crystal; functional; remark; result
melt-quenched amorphous Si–P–O (26.5 at.% Si, 5.8 at.% P and 67.6 at.% O); r2SCAN+rVV10; "a learned potential made the glass; this method failed its lab check; its conductivities tend to be low"; harmonic (Allen-Feldman) thermal conductivity at 600 K 1.07 W/m·K
melt-quenched amorphous C:H (57 at.% C and 43 at.% H, 1.825 g/cc); r2SCAN+rVV10; "a learned potential made the glass; this method failed its lab check; its conductivities tend to be low"; "harmonic (Allen-Feldman) thermal conductivity at 100 K 0.359 W/m·K; harmonic (Allen-Feldman) thermal conductivity at 150 K 0.558 W/m·K; harmonic (Allen-Feldman) thermal conductivity at 200 K 0.724 W/m·K; harmonic (Allen-Feldman) thermal conductivity at 250 K 0.859 W/m·K; harmonic (Allen-Feldman) thermal conductivity at 400 K 1.14 W/m·K; harmonic (Allen-Feldman) thermal conductivity at 500 K 1.25 W/m·K"